DFT results

Cu₂CdSiSe₄ (space group I-42m, No. 121) by DFT-r2SCAN → average Cu Bader charge 0.42 e, average Cd Bader charge 0.82 e, average Si Bader charge 2.09 e, average Se Bader charge -0.94 e
Sr₂PtIn₂ (space group C2/m, No. 12) by DFT-r2SCAN → average Sr Bader charge 1.34 e, average Pt Bader charge -1.62 e, average In Bader charge -0.53 e